Computed values

According to SCAN+rVV10, a substitutional Sb impurity at the Sn site (Sb_Sn) in SnS₂ (I4̄2d) (1 in 10) has a net spin moment of the cell of 1 μB and a largest spin moment on one atom of 0.136 μB.

According to DFT (PBEsol), a neutral P vacancy (V_P) (site 1 of 2) in ordered K₀.₅Na₀.₅MgP (P4mm) (24-atom cell) (remark: doubtful: the moment doesn't fit the electron count, so bands are partly filled on this k-mesh) has a net spin moment of the cell of 0.850 μB and a largest spin moment on one atom of 0.014 μB.

According to hybrid DFT (HSE06), O substituting for Br in rock-salt RbBr (Fm-3m) (1 in 16) has a net spin moment of the cell of 1 μB and a largest spin moment on one atom of 0.743 μB.

According to mBEEF, a substitutional Mn impurity at the Fe site (Mn_Fe) in FeLa₂NaO₆ (R3̄) (1 in 4) has a net spin moment of the cell of 11 μB and a largest spin moment on one atom of 2.488 μB.

According to DFT (r2SCAN), a substitutional As impurity at the Mg site (As_Mg) in post-perovskite MgSiO₃ (1 in 6) has a net spin moment of the cell of 1 μB and a largest spin moment on one atom of 0.272 μB.

According to DFT (r2SCAN), neutral antisite Al on the Fe sublattice (Al_Fe) (next to 2 Al and 12 Fe) in AlFe₈ (I4/mmm) (27-atom cell) (remark: doubtful) has a net spin moment of the cell of 58.57 μB.

According to DD-PBE0, a substitutional Sb impurity at the S site (Sb_S) in ordered Mg₀.₅Hg₀.₅S (R3̄m) (1 in 14) has a net spin moment of the cell of 1 μB and a largest spin moment on one atom of 0.456 μB.

At the optB88-vdW level, a substitutional As impurity at the Si site (As_Si) (site 2 of 4) in SnSi₂ (P2/m) (1 in 16) (remark: doubtful) shows a net spin moment of the cell of 0.217 μB and a largest spin moment on one atom of 0.023 μB.

According to DFT (PBEsol), Hf substituting for Bi in BiBO3 (P21/c) (1 in 8) has a net spin moment of the cell of 1 μB and a largest spin moment on one atom of 0.188 μB.

At the TM level, a neutral Mg-on-Te antisite in Mg2TeO5 (C2/c) (48-atom cell) shows a net spin moment of the cell of 4 μB and a largest spin moment on one atom of 0.687 μB.

At the AM05+U level, a substitutional Lu impurity at the Sc site (Lu_Sc) in Cu₂ScO₄ (C2/c) (1 in 4) shows a net spin moment of the cell of 4.037 μB.

At the r2SCAN+rVV10 level, a substitutional In impurity at the Ge site (In_Ge) in MnSr₂Ge₂OS₆ (P4̄2₁m) (1 in 8) (remark: not the ground state) shows a net spin moment of the cell of 19 μB and a largest spin moment on one atom of 4.238 μB.

According to MS2, a substitutional Cr impurity at the Ge site (Cr_Ge) in chalcopyrite CdGeAs₂ (25% Cr) has a net spin moment of the cell of 2 μB and a largest spin moment on one atom of 2.382 μB.

At the DFT (r2SCAN) level, C substituting for N (site 3 of 3) in Ga4N3P (Pm) (1 in 12) (remark: doubtful) shows a net spin moment of the cell of 0.259 μB and a largest spin moment on one atom of 0.034 μB.

According to DFT (PBEsol), Sb substituting for S (next to 5 Pb and 1 Sr) in SrPb3S4 (Cmmm) (1 in 16) (remark: doubtful) has a net spin moment of the cell of 0.393 μB and a largest spin moment on one atom of 0.112 μB.

At the vdW-DF-cx level, a substitutional Zr impurity at the Zn site (Zr_Zn) in ZnTe (P6₄22) (1 in 12) (remark: doubtful: the moment doesn't fit the electron count, so bands are partly filled on this k-mesh) shows a net spin moment of the cell of 1.555 μB and a largest spin moment on one atom of 0.767 μB.

At the DFT (PBEsol) level, a substitutional Na impurity at the Sr site (Na_Sr) (site 2 of 2) in GaRuSr₄O₈ (Cmmm) (12.5% Na) (remark: not the ground state) shows a net spin moment of the cell of 5 μB and a largest spin moment on one atom of 1.305 μB.

According to r2SCAN+D3(BJ)-ATM, a neutral P interstitial (Pᵢ) in TiCaP₂O₈ (C2/m) (36-atom cell) has a net spin moment of the cell of 1 μB and a largest spin moment on one atom of 0.693 μB.

At the DFT (PBEsol) level, a substitutional Au impurity at the Al site (Au_Al) (12-fold site) in Al₈Fe₅ (I4̄3m) (1 in 16) (remark: doubtful) shows a net spin moment of the cell of 15.27 μB.

According to r2SCAN+rVV10, a substitutional Co impurity at the Se site (Co_Se) in β-GaSe (P6₃/mmc) (1 in 16) (remark: doubtful: the moment doesn't fit the electron count, so bands are partly filled on this k-mesh) has a net spin moment of the cell of 1.375 μB and a largest spin moment on one atom of 1.773 μB.

According to DFT (r2SCAN), Zn substituting for Ga (site 2 of 2) in Sc3Ga2Al3N8 (P3m1) (1 in 6) (remark: doubtful: the moment doesn't fit the electron count, so bands are partly filled on this k-mesh) has a net spin moment of the cell of 0.750 μB and a largest spin moment on one atom of 0.130 μB.

At the hybrid DFT (HSE06) level, a substitutional O impurity at the N site (O_N) in Sr₄N₂HBr (R3̄m) (1 in 8) (remark: doubtful) shows a net spin moment of the cell of 0.500 μB and a largest spin moment on one atom of 0.020 μB.

At the DFT (PBEsol) level, a substitutional W impurity at the Cd site (W_Cd) in stannite-type SnCdCu₂Te₄ (1 in 4) (remark: doubtful: the moment doesn't fit the electron count, so bands are partly filled on this k-mesh) shows a net spin moment of the cell of 0.910 μB and a largest spin moment on one atom of 0.527 μB.

According to hybrid DFT (HSE06), a substitutional Cu impurity at the Cd site (Cu_Cd) (site 4 of 4) in HgCd₂S₃ (Cm) (1 in 12) (remark: doubtful) has a net spin moment of the cell of 1 μB.